Calculated properties

Q: What does CHGNet 0.3.0 (machine-learned potential) give for HfV<sub>3</sub>O<sub>8</sub> (hafnium vanadium oxide) [C2/m]?
A: The modulus of rigidity (Hill average) is 65.51 GPa, the VRH-averaged elastic modulus E is 178.4 GPa, the Poisson's ratio (Voigt–Reuss–Hill average) is 0.362, the v<sub>L</sub> (polycrystal) is 7.192 km s⁻¹, the transverse wave speed c<sub>T</sub> in a polycrystalline solid is 3.347 km s⁻¹ and the Debye temperature Θ<sub>D</sub> from the average sound velocity is 506.6 K.

Task: estimate the PBEsol result for YSc2AlN4 [I4/mmm].
Answer: modulus of rigidity (Hill average) 140.6 GPa, VRH-averaged elastic modulus E 342.1 GPa, elastic stiffness constant C<sub>11</sub> 355.0 GPa, elastic stiffness constant C<sub>12</sub> 91.93 GPa and elastic stiffness constant C<sub>13</sub> 123.9 GPa